bare monoclinic HfO₂(001) substrate, ordered monolayer of the phosphonic acid C11H25O3P (R-PO(OH)2 → RPO3H* + H*, R = undecyl, H* on a surface anion), 2.53 molecules/nm², 2 per cell
functional: r2SCAN+rVV10 on rev-vdW-DF2 geometries
remark: not checked against measurements; protons moved, so the layer isn't quite the equation's product; includes a rearrangement of the surface
reaction energy per molecule (from the uncoated surface and the gas, negative if favourable): -5.06 eV